compound  system  method  remark  result
HfO2 (amorphous, 6.7 surface OH per nm²)  Si atom (bonded to 4 F, and to 2 O of the surface) of intact adsorbed SiF4, adsorption density 0.84 nm⁻²  r²SCAN ΔSCF on r²SCAN+rVV10 geometries  its lab check passed, but had no case like this; one small patch, and a learned potential made the glass  core-level Si 2p3/2 binding energy (from the vacuum level of the adsorbate-free surface, calibrated to one measured line) 108.00 eV
2×1-reconstructed Si(100) slab with both atoms of every dimer singly Cl-terminated  surface Si atom (bonded to 3 Si, and to Cl of the adsorbate; 3.1 Å below the adsorbate-free surface's top heavy atom) beside reacted ClF3 (split into Cl (on Si) and 3 × F (on Si)), adsorption density 0.85 nm⁻²  r²SCAN ΔSCF on r²SCAN+rVV10 geometries  other products may be lower  core-level Si 2p3/2 binding energy (from the vacuum level of the adsorbate-free surface, calibrated to one measured line) 105.73 eV; core-level Si 2p3/2 binding-energy shift (relative to the substrate's own line) 0.80 eV; initial-state part of the Si 2p3/2 shift (relative to the substrate's own line) 0.66 eV; final-state (screening) part of the Si 2p3/2 shift (relative to the substrate's own line) 0.14 eV
(101) surface of α-cristobalite SiO2 with a single-silanol density of 4.9 nm⁻²  Si atom (in H3OSi; bonded to 2 H and O, and to O of the surface) of the adsorbed product of the step O-SiH2I* + H2O → O-SiH2(OH)* + HI (earlier: SiH2I2 binds at O-H and loses I as HI), adsorption density 0.61 nm⁻²  HSE06 ΔSCF on r²SCAN+rVV10 geometries  its lab check passed, but had no case like this; the product may have lower forms  core-level Si 2p3/2 binding energy (from the vacuum level of the adsorbate-free surface, calibrated to one measured line) 107.87 eV; core-level Si 2p3/2 binding-energy shift (relative to the substrate's own line) -0.82 eV
Si0.5Ge0.5(100)-p(2×2) (clean, asymmetric-dimer model)  surface Si atom (bonded to 2 Si and Ge; 0.9 Å below the surface's top heavy atom)  r²SCAN ΔSCF on r²SCAN+rVV10 geometries  one random arrangement of the alloy; less sure, as electrons probably drifted into a level that the hole pulls down  core-level Si 2p3/2 binding energy (from the vacuum level, calibrated to one measured line) 104.28 eV; core-level Si 2p3/2 binding-energy shift (relative to the substrate's own line) 0.07 eV; final-state (screening) part of the Si 2p3/2 shift (relative to the substrate's own line) -0.32 eV
non-crystalline Si3N4 functionalized with NH2 at 4.3 groups/nm² and NH at 4.3 groups/nm²  surface Si atom (bonded to 3 N, and to O of the adsorbate; 2.3 Å below the adsorbate-free surface's top heavy atom) beside reacted Mo(CO)6 (turned into C6H2MoNO6 (with NH2 from the slab, on Si)), adsorption density 0.86 nm⁻²  PBEsol ΔSCF on r²SCAN+rVV10 geometries  its lab check passed, but had no case like this; one small patch, and a learned potential made the glass; the surface is metastable, as it has a lower form; other products may be lower  core-level Si 2p3/2 binding energy (from the vacuum level of the adsorbate-free surface, calibrated to one measured line) 105.30 eV; core-level Si 2p3/2 binding-energy shift (relative to the substrate's own line) 0.19 eV
clean W(110)  Si atom (in ClSi; bonded to Cl, and to 4 W of the surface) of reacted SiCl4 (split into ClSi (on W) and 3 × Cl (on W)), adsorption density 0.88 nm⁻²  RPBE ΔSCF on r²SCAN+rVV10 geometries  its lab check passed, but had no case like this; other products may be lower  core-level Si 2p3/2 binding energy (from the Fermi level, calibrated to one measured line) 99.39 eV
bare CoSi2(111), ending in a Si-Co-Si trilayer  Si atom (in Cl2Si; bonded to 2 Cl, and to Co and Si of the surface) of reacted SiHCl3 (split into Cl2Si (on Co and Si), H (on Si) and Cl (on Co and Si)), coverage 0.91 per nm²  r²SCAN ΔSCF on r²SCAN+rVV10 geometries  its lab check passed, but had no case like this; other products may be lower  core-level Si 2p3/2 binding energy (from the Fermi level, calibrated to one measured line) 101.26 eV; core-level Si 2p3/2 binding-energy shift (relative to the substrate's own line) 1.87 eV; initial-state part of the Si 2p3/2 shift (relative to the substrate's own line) 1.53 eV; final-state (screening) part of the Si 2p3/2 shift (relative to the substrate's own line) 0.34 eV
bare α-Al2O3(0001)  Si atom (in C6H16NSi; bonded to 2 H and N, and to O of the surface) of reacted SiH3(NiPr2) (split into C6H16NSi (on Al and O) and H (on Al)), coverage 0.73 per nm²  r²SCAN ΔSCF on r²SCAN+rVV10 geometries  its lab check passed, but had no case like this; other products may be lower  core-level Si 2p3/2 binding energy (from the vacuum level of the adsorbate-free surface, calibrated to one measured line) 107.07 eV
bare monoclinic ZrO2(-111)  Si atom (in C3H9Si; bonded to 3 C, and to O of the surface) of reacted SiHMe3 (split into C3H9Si (on O) and H (on Zr)), coverage 0.75 per nm²  PBEsol ΔSCF on r²SCAN+rVV10 geometries  its lab check passed, but had no case like this; other products may be lower  core-level Si 2p3/2 binding energy (from the vacuum level of the adsorbate-free surface, calibrated to one measured line) 105.94 eV
bare, unpassivated (001) surface of the C54 polymorph of TiSi2  surface Si atom (bonded to 2 Si and 4 Ti, and to C of the adsorbate; 0.1 Å above the adsorbate-free surface's top heavy atom; one of 2 alike) beside intact adsorbed hexafluorobutadiene, adsorption density 0.64 nm⁻²  PBEsol ΔSCF on r²SCAN+rVV10 geometries  its lab check passed, but had no case like this; the thin slab distorts; the surface is metastable, as it has a lower form; at best metastable, as a reacted form is lower  core-level Si 2p3/2 binding energy (from the Fermi level, calibrated to one measured line) 99.59 eV; core-level Si 2p3/2 binding-energy shift (relative to the substrate's own line) 0.43 eV
bare NiAl(110)  Si atom (bonded to H and N, and to 2 Ni of the surface) of intact adsorbed SiH3(NiPr2), coverage 1.08 per nm²  r²SCAN ΔSCF on r²SCAN+rVV10 geometries  its lab check passed, but had no case like this; partly dissociated, with a bond stretched by over 18%  core-level Si 2p3/2 binding energy (from the Fermi level, calibrated to one measured line) 100.44 eV
bare RuAl(110)  Si atom (in SiH; bonded to H, and to 2 Ru of the surface) of reacted SiH3Cl (split into SiH (on Ru), 2 × H (on Ru) and Cl (on Al and Ru)), coverage 1.00 per nm²  PBEsol ΔSCF on r²SCAN+rVV10 geometries  its lab check passed, but had no case like this; other products may be lower  core-level Si 2p3/2 binding energy (from the Fermi level, calibrated to one measured line) 99.34 eV
clean MgO(100)  Si atom (bonded to 4 F, and to O of the surface) of intact adsorbed SiF4, adsorption density 0.71 nm⁻²  HSE06 ΔSCF on r²SCAN+rVV10 geometries  its lab check passed, but had no case like this  core-level Si 2p3/2 binding energy (from the vacuum level of the adsorbate-free surface, calibrated to one measured line) 108.88 eV
bare Ru(0001)  Si atom (in C2H6ClSi; bonded to 2 C and Cl, and to 2 Ru of the surface) of reacted SiMe2Cl2 (split into C2H6ClSi (on Ru) and Cl (on Ru)), coverage 0.99 per nm²  PBEsol ΔSCF on r²SCAN+rVV10 geometries  its lab check passed, but had no case like this; other products may be lower  core-level Si 2p3/2 binding energy (from the Fermi level, calibrated to one measured line) 100.19 eV
gaseous methoxytrimethylsilane (SiMe3(OMe))  Si atom (bonded to O and 3 C), isolated gas-phase molecule  PBEsol ΔSCF on r²SCAN+rVV10 geometries  -  core-level Si 2p3/2 binding energy (from the vacuum level, calibrated to one measured line) 106.31 eV; core-level Si 2p3/2 binding-energy shift (relative to Si bonded to 4 H in gaseous SiH4) -0.79 eV
bare NiSi(010), in the setting Pnma, whose b is the shortest axis  surface Si atom (bonded to 4 Ni and Si, and to Cl of the adsorbate; level with the adsorbate-free surface's top heavy atom; one of 2 alike) beside intact adsorbed TiCl4, coverage 0.89 per nm²  RPBE ΔSCF on r²SCAN+rVV10 geometries  its lab check passed, but had no case like this; the thin slab distorts; the surface is metastable, as it has a lower form; may be in another magnetic state; at best metastable, as a reacted form is lower  core-level Si 2p3/2 binding energy (from the Fermi level, calibrated to one measured line) 99.93 eV; core-level Si 2p3/2 binding-energy shift (relative to the substrate's own line) 0.25 eV
clean Mo(110)  Si atom (in C4H12NSi; bonded to N and 2 C, and to 2 Mo of the surface) of reacted SiMe3(NMe2) (split into C4H12NSi (on Mo) and CH3 (on Mo)), adsorption density 0.89 nm⁻²  PBEsol ΔSCF on r²SCAN+rVV10 geometries  its lab check passed, but had no case like this; other products may be lower  core-level Si 2p3/2 binding energy (from the Fermi level, calibrated to one measured line) 100.35 eV
amorphous InGaZnO4 with 6.9 OH per nm²  Si atom (in SiH2; bonded to 2 H, and to 2 O of the surface) of the adsorbed product of the step O-H* + O-SiH3* → (O)2SiH2* + H2 (earlier: SiH3(NiPr2) binds at O-H and loses NiPr2 as HNiPr2), coverage 0.86 per nm²  r²SCAN ΔSCF on r²SCAN+rVV10 geometries  its lab check passed, but had no case like this; one small patch, and a learned potential made the glass; the surface is metastable, as it has a lower form; the product may have lower forms  core-level Si 2p3/2 binding energy (from the vacuum level of the adsorbate-free surface, calibrated to one measured line) 106.04 eV
clean TiN(100)  Si atom (bonded to 2 N and 2 C) of intact adsorbed SiMe2(NMe2)2, adsorption density 0.86 nm⁻²  r²SCAN ΔSCF on r²SCAN+rVV10 geometries  its lab check passed, but had no case like this; the hole is probably overscreened in this small cell  core-level Si 2p3/2 binding energy (from the Fermi level, calibrated to one measured line) 103.17 eV